[DFT-r2SCAN] amorphous indium gallium zinc oxide with an atomic ratio of In:Ga:Zn = 2:3:1, O atom (of a hydroxyl; neighbours Zn at 2.01 Å (which has 5 O), Ga at 2.16 Å (5 O), In at 2.31 Å (5 O); H at 0.967 Å; 0.97 Å from the defect) at interstitial H (charge -1; as a hydroxyl; nearest metals Zn at 2.4 Å, In at 2.5 Å, In at 2.5 Å, Ga at 2.7 Å and Ga at 2.7 Å) (remark: such values missed their lab check; a learned potential made the glass; metals trap two of the electrons, and in HSE06 such forms are almost never as stable as charge +1): ¹⁷O C_Q = -6.71 MHz, η (EFG) = 0.29
[RPBE//r2SCAN+rVV10] Si0.5Ge0.5(100) in which every dimer has its Si capped by OH and its Ge by H, on alternate sides of the row, etch step (*GeH)(*Si)2Si(OH) + H2O(g) → (*GeH)(*Si)Si(OH)2 + *SiH (H2O breaking the Si-Si back bond), r(Si–O) 1.66 Å, r(Si–Si) 2.35 and 2.37 Å, r(Si–Ge) 2.47 Å in the initial state, 1.22 nm² cell (remark: r2SCAN+rVV10 missed its lab check on barriers; one random arrangement of the alloy): barrier height measured from the adsorbed state = 1.72 eV, ΔETS (relative to the separated reactants) = 1.51 eV, reverse reaction barrier = 1.51 eV